Simulation summary

crystal, space group, case, theory, result
MgPb4S5, R-3m, -1% uniaxial deformation along [11-20], DFT-HSE06, calculated minimum direct band gap 1.071 eV; energy difference ΔE with respect to the unstrained lattice 0.530 meV per atom; longitudinal stress in uniaxial tension (+) or compression (−) -0.649 GPa
IrInF6, R-3m, -, DFT-HSE06, mean atomic volume 20.2 Å³/atom